DFT results

PBEsol (partly with r²SCAN force constants) + T-matrix and Boltzmann transport run on MgO (Fm-3m), interstitial Zn, neutral, 1e20 defects/cm³ (remark: the same calculation in r2SCAN missed its lab check) finished: lattice thermal conductivity at 300 K (with only the defect's force-constant change, as if it had no mass) = 30.9 W/(m K)
ωB97M-V//ωB97X-D3(BJ) run on reactant complex of the gas-phase ligand exchange Ni(acac)2 + Si2H6 → NiH(acac) + CH3C(O)CHC(CH3)OSiH2SiH3, triplet; acac: acetylacetonate (remark: not checked against measurements; a ground state's spin is unsure) finished: enthalpy at 298 K relative to the separated reactants = -25.2 kJ/mol
RPBE//rev-vdW-DF2 run on NH2N(ads) → NHN(ads) + H(ads) on the Rh(100) surface finished: activation barrier from the adsorbed reactant = 0.86 eV
DFT (r2SCAN) run on non-crystalline Ga-Zn oxide of metal composition Ga:Zn = 5:1, O atom (bonded to 2 Ga and 1 Zn; 3.18 Å from the defect) at an O vacancy holding one H (charge -1; as H on metal; the missing O was bonded to 2 Ga and 1 Zn; nearest metals Ga at 1.4 Å, Ga at 1.8 Å, Zn at 2.8 Å, Ga at 3.2 Å and Ga at 3.3 Å) (remark: such values missed their lab check; a learned potential made the glass; metals trap two of the electrons) finished: quadrupole coupling C_Q of ¹⁷O = 5.75 MHz, field-gradient asymmetry η = 0.29
hybrid DFT (HSE06) run on Al vacancy near the pseudomorphic Al0.25Ga0.75N/GaN(0001) interface, 1.6 Å deep on the Al0.25Ga0.75N side of interface 1 with Ga-polar (0001) GaN, 4 N neighbours (remark: one site in one model; the defect moves or rebonds away from this site; this method missed its lab check) finished: isotropic N-14 hyperfine coupling of the atom with the most spin (charge state +4) = 33.8 MHz
optB88-vdW//rev-vdW-DF2 run on dissociation SiH2Cl2* → SiHCl2* + H* on the mixed Ru/Si-terminated RuSi(110) surface (CsCl structure) precovered with 6.2 CO per nm², cell cross-section 0.97 nm^2 (remark: not checked against measurements) finished: reaction energy (each species adsorbed separately) = -0.31 eV
PW6B95-D3(BJ)//ωB97X-D3(BJ) run on reaction of Sc(CH3O)Br2 with CH3OH to form Sc(CH3O)2Br and HBr in the gas phase (remark: the same calculation in ωB97M-V missed its lab check on transition metals' reaction enthalpies) finished: reaction enthalpy at 298 K = 29.9 kJ/mol
r²SCAN+rVV10 run on Ge(110) with a monolayer of H (one on each outermost Ge atom), etch step (*Ge)(*GeH)GeCl2 + HCl(g) → (*Ge)GeCl3 + *GeH2 (HCl breaking the Ge-Ge chain bond; once the site has reacted with 1 HCl), supercell cross-section 1.36 nm² (remark: other bonds change too; the saddle covers only a later part of the step; so low a frequency is only rough) finished: lower bound on the transition state's imaginary frequency = 116 cm-1
DFT (r2SCAN) run on gallium on the aluminum site near the Al2O3/Al0.25Ga0.75N(0001) interface, 3.1 Å into the amorphous Al2O3 from interface 2, the N face, (000-1), of Al0.25Ga0.75N against Al2O3, at a site bonded to 4 O, Fermi level at the VBM of Al0.25Ga0.75N, against α-Ga and fcc Al (remark: one site in one model; not checked against measurements) finished: formation energy (charge 0) = 3.23 eV
r²SCAN-D4//ωB97X-D3(BJ) run on reactant complex of the gas-phase insertion Ni(tmeda)Cl2 + SiF2 → Ni(SiClF2)(tmeda)Cl, triplet; tmeda: tetramethylethylenediamine (remark: not checked against measurements) finished: enthalpy at 298 K relative to the separated reactants = -119.1 kJ/mol
PBEsol on HSE06 geometries run on monoclinic HfO2, vacancy–Zr complex (Vac_O–Zr_Hf), charge +1, spin 1/2, on the O site with 3 Hf at a mean 2.08 Å, about C1 symmetry, nucleus: Zr with 6 O at 2.03 to 2.24 Å, part of the defect and with the most spin (remark: the isotropic part lacks core polarization) finished: axial ⁹¹Zr hyperfine coupling b (A∥ = a + 2b) = -14.5 MHz
r²SCAN on HSE06 geometries run on zinc-blende InP (F-43m, cubic), substitutional Pt on the In site, charge +1, spin 1, about Cs symmetry, nucleus: In with 4 P at 2.55 to 2.59 Å, 4.18 Å from the atom with the most spin, mean of 2 alike (remark: the ground state is unsure; the isotropic part lacks core polarization; in a test radical the isotropic part was over 25% off the all-electron value) finished: isotropic ¹¹⁵In hyperfine coupling a = 25.2 MHz, axial ¹¹⁵In hyperfine coupling b (A∥ = a + 2b) = 5.76 MHz
DD-r²SCAN run on 4H-CSi (P6_3mc, hexagonal), O–N complex (O_C–N_C), C(h)–C(h) pair, M = 0 μB (q = +3), M = 1 μB (q = +2) (remark: the pair isn't bound at some charges; one vibration describes it poorly; such barriers missed their lab check, and real ones can be far lower) finished: classical capture barrier from the configuration-coordinate curves (hole capture at charge +2) = 0.19 eV
HISS run on single H trapped at an O vacancy in amorphous In–Y–O with an In:Y cation ratio of 5:1, averaged over sites (remark: a learned potential made the glass; not checked against measurements; leaves out levels buried in the valence band, so may be too shallow; some of its traps are shallow in r2SCAN, and may ionise in a larger cell) finished: filled Kohn-Sham defect level relative to the conduction band minimum (charge -1) = -1.03 eV
rev-vdW-DF2//r²SCAN+rVV10 run on β-Si3N4(0001) (NH2: 6.0/nm², NH: 6.0/nm²), reaction N-Ti(NH2)(NMe2)2* + NH3 → N-Ti(NH2)2(NMe2)* + HNMe2 (co-reactant's ligand exchange; following N-H* + Ti(NMe2)4 → N-Ti(NMe2)3* + HNMe2 and then N-Ti(NMe2)3* + NH3 → N-Ti(NH2)(NMe2)2* + HNMe2; the grafted Ti is bonded to one NH of the surface), slab area 1.50 nm² per cell (remark: r2SCAN+rVV10 missed its lab check on barriers) finished: activation barrier (from the adsorbed state) = 0.95 eV, transition-state energy (relative to the separated reactants) = 0.64 eV, reverse barrier (from the adsorbed products) = 0.33 eV, overall barrier (largest rise from any state to a later one, desorption included) = 0.95 eV
hybrid DFT (HSE06) run on bixbyite In2O3, Mg–Ga complex (Mg_In–Ga_In), charge 0, spin 1/2, on the In site with 6 O at a mean 2.18 Å and the In site with 6 O at a mean 2.19 Å, about C1 symmetry, nucleus: In with 6 O at 2.13 to 2.29 Å, 4.7 Å from the atom with the most spin (remark: a lower, rearranged state exists; the isotropic part lacks core polarization) finished: principal ¹¹⁵In hyperfine value (smallest in size) = -57.8 MHz, principal ¹¹⁵In hyperfine value (middle in size) = -65.2 MHz, principal ¹¹⁵In hyperfine value (largest in size) = -65.7 MHz